Task: estimate the r2SCAN+rVV10 result for YInCl₆ [C2/c] (remark: doubtful).
Answer: reciprocal of the direction-averaged inverse hole effective mass 1.571 m_e

Task: estimate the HLE17 result for C₅FeO₅ [C2/c] (at 1.5 GPa) (remark: doubtful).
Answer: reciprocal of the direction-averaged inverse hole effective mass 7.884 m_e

Q: What does DFT (PBEsol) give for Sr₂OTe [P4/nmm] (at 4 GPa)?
A: The reciprocal of the direction-averaged inverse hole effective mass is 0.581 m_e and the median ħω of optical transitions is 5.531 eV.

Q: What does mBJ give for Na₂TlNbO₄ [I4̄2m]?
A: The reciprocal of the direction-averaged inverse hole effective mass is 2.140 m_e.

Task: estimate the rev-vdW-DF2 result for N₃Cl [Cmc2₁] (at 4 GPa) (remark: doubtful).
Answer: reciprocal of the direction-averaged inverse hole effective mass 4.984 m_e

Task: estimate the WC result for Tl₂CdPbS₄ [I4̄2m].
Answer: reciprocal of the direction-averaged inverse hole effective mass 0.563 m_e

Task: estimate the rVV10 result for chlorothiazide (C₇H₆ClN₃O₄S₂) [P1] (+1.5% biaxial strain in the (001) plane, other dimensions held) (remark: doubtful).
Answer: reciprocal of the direction-averaged inverse hole effective mass 5.946 m_e

Q: What does DFT (PBEsol) give for an isolated sheet of Pb₂SSe (-0.8% biaxial strain in its plane) (remark: doubtful)?
A: The reciprocal of the direction-averaged inverse hole effective mass is 0.144 m_e.

Task: estimate the SCAN result for CdGeTeO6 [P312].
Answer: reciprocal of the direction-averaged inverse hole effective mass 1.164 m_e

Task: estimate the DFT (PBEsol) result for KAgC₂N₂ [R3̄m].
Answer: reciprocal of the direction-averaged inverse hole effective mass 2.606 m_e

Task: estimate the DFT-LDA result for As₂Se₃ [C2/m] (remark: doubtful).
Answer: reciprocal of the direction-averaged inverse hole effective mass 0.521 m_e

Task: estimate the MGGAC result for Tl2Cu2STe [Amm2] (remark: doubtful).
Answer: reciprocal of the direction-averaged inverse hole effective mass 0.391 m_e